Computed values

1. Cu2KSe4Ta (space group Pm), neutral vacant K site (VK), 32-atom supercell: r²SCAN mean outward NN displacement Δr around the defect 0.036 Å, largest host-atom relaxation distance 0.241 Å
2. Al5As3InSb3 (space group P3m1), neutral Al-on-Sb antisite defect (AlSb) (site 3 of 3), 36-atom supercell: r²SCAN mean outward NN displacement Δr around the defect -0.067 Å, largest host-atom relaxation distance 0.120 Å
3. AgPd3Se6 (space group R3), neutral Ag-on-Pd antisite defect (AgPd) (site 1 of 3), 40-atom supercell: r²SCAN mean outward NN displacement Δr around the defect 0.092 Å, largest host-atom relaxation distance 0.117 Å
4. AsGa2In2Sb3 (space group Amm2), neutral vacant Ga site (VGa) (next to 2 As and 2 Sb), 32-atom supercell: r²SCAN mean outward NN displacement Δr around the defect -0.150 Å, largest host-atom relaxation distance 0.296 Å
5. SrNb6Sn6 (space group P6/mmm), neutral Sn vacancy (site 3 of 3), 26-atom cell: r²SCAN mean outward NN displacement Δr around the defect -0.021 Å, largest host-atom relaxation distance 0.345 Å
6. BaFe2C2 (space group I4/mmm), neutral Fe vacancy, 25-atom cell: GGA-PBEsol mean outward NN displacement Δr around the defect 0.101 Å, largest host-atom relaxation distance 0.102 Å
7. Li2SO4 (space group Cmcm), neutral Li vacancy (4-fold site), 42-atom cell: r²SCAN mean outward NN displacement Δr around the defect 0.063 Å, largest host-atom relaxation distance 0.096 Å
8. Lu2O5Ti (space group C2/c), neutral vacant Ti site (VTi), 32-atom supercell: r²SCAN mean outward NN displacement Δr around the defect 0.171 Å, largest host-atom relaxation distance 0.675 Å
9. Au2Si3Y2 (space group P21/m), neutral Au-on-Si antisite defect (AuSi) (3-fold site), 28-atom supercell: r²SCAN mean outward NN displacement Δr around the defect 0.103 Å, largest host-atom relaxation distance 0.272 Å
10. As2Ba2MnO2Zn2 (space group I4/mmm), neutral Ba-on-Mn antisite defect (BaMn), 36-atom supercell: GGA-PBEsol mean outward NN displacement Δr around the defect 0.241 Å, largest host-atom relaxation distance 0.273 Å
11. As2AuCs4Cu (space group C2/m), neutral Cu-on-Au antisite defect (CuAu), 32-atom supercell: r²SCAN mean outward NN displacement Δr around the defect -0.163 Å, largest host-atom relaxation distance 0.196 Å
12. RaGaAs (space group P3m1), neutral As-on-Ga antisite, 27-atom cell: r²SCAN mean outward NN displacement Δr around the defect 0.186 Å, largest host-atom relaxation distance 0.275 Å
13. AgAu9In2 (space group P4/mmm), neutral vacant Au site (VAu) (site 3 of 4), 24-atom supercell: r²SCAN mean outward NN displacement Δr around the defect -0.038 Å, largest host-atom relaxation distance 0.063 Å
14. N5NbTa2V2 (space group P3m1), neutral Nb-on-Ta antisite defect (Nb_Ta) (site 2 of 2), 40-atom supercell: r²SCAN mean outward NN displacement Δr around the defect 0.011 Å, largest host-atom relaxation distance 0.012 Å
15. PbCd3Se3Te (space group Pmm2), neutral Cd vacancy (next to 2 Se and 2 Te), 32-atom cell: HSE mean outward NN displacement Δr around the defect -0.429 Å, largest host-atom relaxation distance 0.991 Å
16. MgLaSn (space group P63/mmc), neutral Mg vacancy, 36-atom cell: GGA-PBEsol mean outward NN displacement Δr around the defect -0.035 Å, largest host-atom relaxation distance 0.604 Å